DFT results

the gas-phase dissociative electron attachment e⁻ + ZrOBr → ZrBr + O⁻
functional: PBE0-D3(BJ)//ωB97X-D3(BJ)
remark: not checked against measurements; a ground state's spin is unsure
0 K thermochemical limit for the reaction: 6.27 eV

gas-phase dissociative electron attachment e⁻ + Zr(MeCp)2Me(OMe) → Zr(MeCp)2Me + OCH3⁻
functional: PBE0-D3(BJ)//ωB97X-D3(BJ)
remark: not checked against measurements
0 K thermochemical limit for the reaction: 2.76 eV

formation of the Ru(OAc)2⁺/OAc⁻ ion pair in electron collisions with free Ru(OAc)3 molecules
functional: ωB97M-V//ωB97X-D3(BJ)
remark: not checked against measurements
0 K thermochemical limit for the reaction: 8.13 eV

gas-phase ion-pair formation e⁻ + Ta(NtBu)(NH2)3 → Ta(NtBu)(NH2)2⁺ + NH2⁻ + e⁻
functional: PBE0-D3(BJ)//ωB97X-D3(BJ)
remark: not checked against measurements
0 K thermochemical limit for the reaction: 10.02 eV

fragmentation of gaseous C2F5I into CF2I and CF3⁻ upon electron capture, parent molecule: pentafluoroiodoethane
functional: PBE0-D3(BJ)//ωB97X-D3(BJ)
remark: not checked against measurements
0 K thermochemical limit for the reaction: 2.12 eV

gas-phase dissociative electron attachment e⁻ + RhCp(N2) → Rh(N2)⁻ + Cp
functional: r2SCAN-D4//ωB97X-D3(BJ)
remark: not checked against measurements; a ground state's spin is unsure
0 K thermochemical limit for the reaction: 2.08 eV

gas-phase dissociative ionization e⁻ + Ru(CO)2(PMe3) → Ru(CO)2⁺ + PMe3 + 2 e⁻
functional: r2SCAN-D4//ωB97X-D3(BJ)
remark: not checked against measurements
0 K thermochemical limit for the reaction: 9.58 eV

gas-phase ion-pair formation e⁻ + NHtBu → (CH3)2CNH⁺ + CH3⁻ + e⁻, parent molecule: tert-butylaminyl radical
functional: ωB97M-V//ωB97X-D3(BJ)
remark: not checked against measurements
0 K thermochemical limit for the reaction: 9.56 eV

the gas-phase dissociative ionization e⁻ + InMe(NMe2)2 → In(NMe2)2 + CH3⁺ + 2 e⁻
functional: r2SCAN-D4//ωB97X-D3(BJ)
remark: not checked against measurements
0 K thermochemical limit for the reaction: 12.40 eV

gas-phase ion-pair formation e⁻ + Ta(NEt)Br3 → Ta(NEt)Br2⁺ + Br⁻ + e⁻
functional: ωB97M-V//ωB97X-D3(BJ)
remark: not checked against measurements
0 K thermochemical limit for the reaction: 8.59 eV

gas-phase dissociative ionization e⁻ + SbH2(vinyl) → SbH2 + C2H3⁺ + 2 e⁻
functional: PBE0-D3(BJ)//ωB97X-D3(BJ)
remark: not checked against measurements
0 K thermochemical limit for the reaction: 11.38 eV

gas-phase ion-pair formation e⁻ + SnHEt2 → SnEt2⁺ + H⁻ + e⁻
functional: CCSD(T)//ωB97X-D3(BJ)
remark: not checked against measurements
0 K thermochemical limit for the reaction: 8.72 eV